r²SCAN predicts that Si_Hf at the (011) twin boundary in monoclinic HfO2 (charge state q = 0, one solute per 1.13 nm² of boundary) (remark: not checked against measurements) has a segregation energy from a substitutional site in bulk HfO2 (negative if bound) (most stable site) of -2.00 eV.